DFT results

With r2SCAN+D3(BJ), we obtain for TaMo2ReSe8 (space group Pmm2) (remark: doubtful: the cells may be in different spin or electronic states, so their differences needn't come from the stated change) a K_0 of 51 GPa.
Calculations on Hf5CN4 (space group C2/m) with GGA-PBEsol yield a K_0 of 275 GPa.
Calculations on Y3Sc2AlN6 (space group C2/m) with GGA-PBEsol yield a K_0 of 189 GPa.
Calculations on FeGe2 (space group P4_2/mnm) with r²SCAN yield a K_0 of 128 GPa.